When an O atom (bonded to 2 Ga and 1 Zn; 3.60 Å from the defect) at an O vacancy (charge 0; the missing O was bonded to 1 Ga and 2 Zn; nearest metals Zn at 1.7 Å, Ga at 1.9 Å, Zn at 2.5 Å, Zn at 3.3 Å and Ga at 3.8 Å) in low-density non-crystalline InGaZnO<sub>4</sub> (mass density 5.53 g/cm³) is calculated with r²SCAN (remark: not checked against measurements; a learned potential made the glass; it may ionize in a larger cell; with the core hole its sign may differ), the ΔE<sub>B</sub>(O 1s, initial state) with respect to the pristine-film O average is -0.63 eV and the defect-induced initial-state shift in the O 1s binding energy of the same atom is -0.37 eV.